r²SCAN predicts that cleavage fracture on a (100) plane decorated with Pd_Mo substitutional defects in Mo (molybdenum) in Im-3m (Pd coverage 2.52 atoms nm⁻² or 1 per 4 primitive 1×1 cells, no net cell charge, cleavage through a 1.58 Å interlayer gap) (remark: r2SCAN probably overstates the clean faces' magnetism) has a traction (at a rigid opening of 0.25 Å) of 25.7 GPa, a traction (at a rigid opening of 0.45 Å) of 34.7 GPa, a traction (at a rigid opening of 0.65 Å) of 37.3 GPa, a traction (at a rigid opening of 0.9 Å) of 35.1 GPa, a traction (at a rigid opening of 1.4 Å) of 25.3 GPa and a traction (at a rigid opening of 2.2 Å) of 11.3 GPa.

r²SCAN gives decohesion at a (111) layer of vanadium atoms substituting for iridium in Ir (iridium) in Fm-3m (V coverage 3.91 atoms nm⁻² or 1 per 4 primitive 1×1 cells, no net cell charge, cleavage through a 2.22 Å interlayer gap) a traction (at a rigid opening of 0.25 Å) of 38.2 GPa, a traction (at a rigid opening of 0.45 Å) of 44.0 GPa, a traction (at a rigid opening of 0.65 Å) of 41.1 GPa, a traction (at a rigid opening of 0.9 Å) of 32.9 GPa, a traction (at a rigid opening of 1.4 Å) of 17.1 GPa and a traction (at a rigid opening of 2.2 Å) of 4.89 GPa.

r²SCAN gives cleavage on the (001) plane of NiGe in Pnma (MnP-type structure, axes b < a < c, cut between atomic planes 1.00 Å apart, with Ge outermost on both sides) a traction (at a rigid opening of 1.4 Å) of 12.4 GPa, a traction (at a rigid opening of 1.9 Å) of 6.39 GPa, a traction (at a rigid opening of 2.6 Å) of 2.53 GPa and a traction (at a rigid opening of 3.6 Å) of 0.64 GPa.

r²SCAN gives mode I cleavage on (001) in IrSi (iridium monosilicide) in Pnma (MnP-type, b < a < c, cleaved between atomic layers 0.79 Å apart, both faces Si-terminated) (remark: r2SCAN probably overstates the clean faces' magnetism) a traction (at a rigid opening of 0.15 Å) of 21.1 GPa, a traction (at a rigid opening of 0.3 Å) of 31.8 GPa, a traction (at a rigid opening of 0.45 Å) of 35.9 GPa, a traction (at a rigid opening of 0.52 Å) of 36.2 GPa, a traction (at a rigid opening of 0.6 Å) of 35.8 GPa and a traction (at a rigid opening of 0.8 Å) of 32.5 GPa.

r²SCAN predicts that cleavage fracture on a (111) plane decorated with Ti_Co substitutional defects in CoSi2 (cobalt disilicide) in Fm-3m (fluorite lattice, Ti sheet at 2.05 per nm² = 1 per 4 2D primitive cells, neutral cell, interplanar spacing at the cut 1.53 Å, Si termination on both cleaved faces) has a traction (at a rigid opening of 0.25 Å) of 25.5 GPa, a traction (at a rigid opening of 0.45 Å) of 29.6 GPa, a traction (at a rigid opening of 0.65 Å) of 27.0 GPa, a traction (at a rigid opening of 0.9 Å) of 20.6 GPa, a traction (at a rigid opening of 1.4 Å) of 7.87 GPa and a traction (at a rigid opening of 2.2 Å) of 1.86 GPa.

r²SCAN predicts that cleavage along a (100) plane decorated with B interstitials in TiN (titanium nitride) in Fm-3m (2.79 B/nm² (1 per 4 in-plane primitive cells), charge-neutral cell, cleaved between planes 2.12 Å apart, Ti and N in the outermost layer of both faces) has a traction (at a rigid opening of 0.25 Å) of 26.3 GPa, a traction (at a rigid opening of 0.38 Å) of 28.7 GPa, a traction (at a rigid opening of 0.45 Å) of 28.4 GPa, a traction (at a rigid opening of 0.65 Å) of 24.0 GPa, a traction (at a rigid opening of 0.9 Å) of 15.4 GPa and a traction (at a rigid opening of 1.4 Å) of 4.51 GPa.